DFT results

crystal & symmetry & theory & result \\
\hline
monoclinic ClPS & #14 & the Bethe-Salpeter equation (on r2SCAN's bands) & total oscillator strength of the first bright exciton 1.32 per nm³; height of the lowest singlet exciton above the lowest triplet 366.2 meV; best-polarised oscillator strength of the first bright exciton 4.0 per nm³; binding energy of the lowest singlet exciton by the Bethe-Salpeter equation 0.776 eV; height of the first bright exciton above the lowest singlet 97 meV \\
trigonal H4N2O3W & #154 & the Bethe-Salpeter equation (on r2SCAN's bands) & total oscillator strength of the first bright exciton 0.10 per nm³; height of the lowest singlet exciton above the lowest triplet 255.5 meV; best-polarised oscillator strength of the first bright exciton 0.2 per nm³; binding energy of the lowest singlet exciton by the Bethe-Salpeter equation 1.299 eV; height of the first bright exciton above the lowest singlet 340 meV; separation of the lowest singlet from the first that isn't dark 0.000 meV \\
HgGaCl4 & P-1 & the Bethe-Salpeter equation (on r2SCAN's bands) & total oscillator strength of the first bright exciton 1.17 per nm³; height of the lowest singlet exciton above the lowest triplet 797.3 meV; binding energy of the lowest singlet exciton by the Bethe-Salpeter equation 1.092 eV; height of the first bright exciton above the lowest singlet 0.000 meV \\
rhombohedral Cl6PtSr & #166 & the Bethe-Salpeter equation (on r2SCAN's bands) & total oscillator strength of the first bright exciton 0.27 per nm³; height of the lowest singlet exciton above the lowest triplet 312.7 meV; binding energy of the lowest singlet exciton by the Bethe-Salpeter equation 1.220 eV; height of the first bright exciton above the lowest singlet 958 meV \\
orthorhombic As2Cs2Ga2O7 & #44 & the Bethe-Salpeter equation (on r2SCAN's bands) & total oscillator strength of the first bright exciton 1.60 per nm³; height of the lowest singlet exciton above the lowest triplet 915.4 meV; best-polarised oscillator strength of the first bright exciton 4.8 per nm³; binding energy of the lowest singlet exciton by the Bethe-Salpeter equation 1.045 eV; height of the first bright exciton above the lowest singlet 247 meV \\
orthorhombic BaTi2O5 (BT2) & #62 & the Bethe-Salpeter equation (on r2SCAN's bands) & total oscillator strength of the first bright exciton 0.10 per nm³; height of the lowest singlet exciton above the lowest triplet 38.5 meV; best-polarised oscillator strength of the first bright exciton 0.3 per nm³; binding energy of the lowest singlet exciton by the Bethe-Salpeter equation 0.870 eV; height of the first bright exciton above the lowest singlet 6 meV; separation of the lowest singlet from the first that isn't dark 6 meV \\